When HF2⁻ attack on an Al(OH)F(H2O)-OAl(OH)2(H2O) cluster representing Al2O3 with Al–O bond rupture in aqueous medium (3 additional explicit waters, etchant concentration 1 mol/L, via initial coordination of the entering group to the metal) is calculated with ωB97M-V/SMD//B3LYP-D4 (remark: this method missed its lab check; includes the metal's uptake of water; the metal may hold too few waters; forms with a further bridge, which can be much lower, were left out), the Eel(product complex) − Eel(separated reactants) is -170.2 kJ/mol.